Calculated properties

| Formula | Space group | Case | Functional | Third-order anharmonic force in classically sampled thermal configurations as a percent of the harmonic force | Percentage share of four-phonon interactions in the scattering of heat-conducting phonons | Percentage of κ<sub>lat</sub> carried by phonon coherences |
|---|---|---|---|---|---|---|
| La2WO6 | P212121 | at 300 K | r²SCAN | 15 | 6 | 16 |
| BaNi(PO<sub>4</sub>)<sub>2</sub> | P-3 | temperature: 600 K | r2SCAN+U | 20 | 16 | 19 |
| BeSiSb<sub>2</sub> | I-42d | temperature: 600 K | r2SCAN+rVV10 | 22 | 31 | 1 |
| LiTaTeO6 | R3 | at 600 K | r²SCAN | 20 | 12 | 10 |
| FeP<sub>3</sub>O<sub>11</sub> | C2/c | temperature: 600 K | r2SCAN+U | 19 | 32 | 34 |
| hexagonal close-packed ruthenium | - | temperature: 600 K | r²SCAN | 17 | 27 | 0.00 |
| Sr<sub>4</sub>SbNTe | Cmcm | temperature: 600 K | r2SCAN+rVV10 | 24 | 20 | 17 |
| Nb<sub>2</sub>Ru<sub>3</sub>Ge<sub>2</sub> | R3m | temperature: 600 K | r²SCAN | 17 | 10 | 4 |